First-principles data

r²SCAN on HSE06 geometries run on 4H-silicon carbide (P6_3mc), Au_Si center, 4H polytype, charge -2, spin 1/2, on the hexagonal site of Si, about Cs symmetry, nucleus: Si with 4 C at 1.82 to 1.90 Å, 3.1 Å from the atom with the most spin, mean of 4 alike finished: net spin on the atom (in its Voronoi cell) = 0.002 electrons
r²SCAN on HSE06 geometries run on monoclinic ZrO2 (P21/c), Ga on Zr's site next to Ta on Zr's site, charge +1, spin 1/2, about C1 symmetry, nucleus: Ta with 7 O at 1.95 to 2.26 Å, part of the defect, 4.1 Å from the atom with the most spin (remark: a lower, rearranged state exists) finished: net spin on the atom (in its Voronoi cell) = -0.001 electrons
HSE06 run on rutile SnO2 (P42/mnm), Mn on Sn's site, charge +1, spin 2, about C2v symmetry, nucleus: Sn with 6 O at 2.06 to 2.09 Å, 3.16 Å from the atom with the most spin, mean of 2 alike finished: net spin on the atom (in its Voronoi cell) = 0.006 electrons, net s spin on the atom (in its PAW sphere) = 0.006 electrons, net p spin on the atom (in its PAW sphere) = 0.003 electrons
r²SCAN on HSE06 geometries run on ordered Hf0.5Zr0.5O2 (Pc), Y_Zr center, polar orthorhombic phase, Hf and Zr in alternate (001) planes, charge +1, spin 1, about C1 symmetry, nucleus: O with 2 Zr at 2.07 to 2.15 Å and 1 Hf at 2.16 Å, 2.58 Å from the atom with the most spin (remark: a lower, rearranged state exists) finished: net spin on the atom (in its Voronoi cell) = 0.122 electrons
HSE06 run on m-hafnium oxide, Sn_Hf-Sn_Hf, charge +1, spin 1/2, about C1 symmetry, nucleus: Hf with 7 O at 2.03 to 2.21 Å, 2.18 Å from the atom with the most spin finished: net spin on the atom (in its Voronoi cell) = -0.012 electrons, net p spin on the atom (in its PAW sphere) = -0.001 electrons, net d spin on the atom (in its PAW sphere) = -0.012 electrons
DD-PBE0 on HSE06 geometries run on zinc-blende InP (F-43m), Ga on P's site, charge -1, spin 1/2, about C1 symmetry, nucleus: In with 1 Ga at 2.52 Å and 3 P at 2.58 to 2.59 Å, 2.52 Å from the atom with the most spin finished: net spin on the atom (in its Voronoi cell) = 0.004 electrons
DD-PBE0 on HSE06 geometries run on zinc-blende Si0.5Ge0.5, Nb_Si center, an ordered alloy, charge 0, spin 1/2, about D2d symmetry, nucleus: Si with 4 Ge at 2.39 to 2.40 Å, 7.85 Å from the atom with the most spin, mean of 8 alike finished: net spin on the atom (in its Voronoi cell) = 0.001 electrons
HSE06 run on silicon, Se_Si-Cl_i, charge 0, spin 1/2, about Cs symmetry, nucleus: Si with 1 Cl at 2.06 Å and 3 Si at 2.32 to 2.33 Å, 4.76 Å from the atom with the most spin (remark: probably depends on the cell's size; sensitive to the k-mesh) finished: net spin on the atom (in its Voronoi cell) = 0.016 electrons, net s spin on the atom (in its PAW sphere) = 0.002 electrons, net p spin on the atom (in its PAW sphere) = 0.001 electrons, net d spin on the atom (in its PAW sphere) = 0.001 electrons
r²SCAN on HSE06 geometries run on gallium phosphide, Au_Ga center, charge -1, spin 1/2, about Cs symmetry, nucleus: Ga with 4 P at 2.32 to 2.37 Å, 5.95 Å from the atom with the most spin finished: net spin on the atom (in its Voronoi cell) = 0.011 electrons
r²SCAN on HSE06 geometries run on HfSiO4 (I41/amd), N on O's site next to N on O's site, charge +1, spin 1/2, about C1 symmetry, nucleus: O with 1 Si at 1.61 Å and 2 Hf at 2.13 to 2.30 Å, 2.83 Å from the atom with the most spin (remark: a lower, rearranged state exists) finished: net spin on the atom (in its Voronoi cell) = 0.018 electrons
PBEsol on HSE06 geometries run on quartz (silica) (P3_221), Hf_Si-Sn_Si, charge +1, spin 1/2, about C1 symmetry, nucleus: Si with 4 O at 1.60 to 1.62 Å, 4.67 Å from the atom with the most spin finished: net spin on the atom (in its Voronoi cell) = 0.000 electrons
HSE06 run on aluminum nitride, Mg_Al-V_Al, charge -1, spin 3/2, about Cs symmetry, nucleus: Mg with 4 N at 2.00 to 2.03 Å, part of the defect, 2.02 Å from the atom with the most spin finished: net spin on the atom (in its Voronoi cell) = 0.004 electrons, net s spin on the atom (in its PAW sphere) = -0.001 electrons, net d spin on the atom (in its PAW sphere) = 0.002 electrons
PBEsol on HSE06 geometries run on hexagonal lanthanum oxide, Si_La-Zr_La, charge +1, spin 1/2, about Cs symmetry, nucleus: La with 7 O at 2.37 to 2.72 Å, 5.76 Å from the atom with the most spin, mean of 2 alike (remark: this charge is never the stable one) finished: net spin on the atom (in its Voronoi cell) = 0.002 electrons
HSE06 run on beta-silicon nitride, Hf_Si-Si_N, charge 0, spin 1/2, on the N site with 3 Si at a mean 1.74 Å, about C1 symmetry, nucleus: Si with 3 N at 1.71 to 1.88 Å and 1 Si at 2.34 Å, 2.34 Å from the atom with the most spin finished: net spin on the atom (in its Voronoi cell) = 0.086 electrons, net p spin on the atom (in its PAW sphere) = 0.011 electrons, net d spin on the atom (in its PAW sphere) = 0.015 electrons
DD-PBE0 on HSE06 geometries run on α-alumina (R-3c), Y_Al-Zn_Al, charge +1, spin 1, about C1 symmetry, nucleus: Y with 8 O at 2.07 to 3.03 Å, part of the defect, 3.09 Å from the atom with the most spin finished: net spin on the atom (in its Voronoi cell) = 0.007 electrons